First-principles data

ZrNbW₄ (No. 216), Ta_Zr, substituted fraction x = 1/4 / HSE06 / ΔE_sub 0.64 eV